First-principles data

Crystal  Symmetry  System  Method  Shear modulus [GPa]  Young's modulus E [GPa]
B2 HfCo  Pm-3m  treated as non-magnetic  r2SCAN  50.5  138
KNi2Te2  I4/mmm  -  r2SCAN+rVV10  23  58
EuNiGe  Pnma  -  r2SCAN  21  54
MgPtF6  R-3  -  r2SCAN  30  71
SrGaSn  P63/mmc  -  r2SCAN  30  73
CeFeRuB6  Imm2  -  r2SCAN  165  407
RbTlF2  Fd-3m  -  r2SCAN  13  34
Ca2AlSbO6  P21/c  -  r2SCAN  106.1  267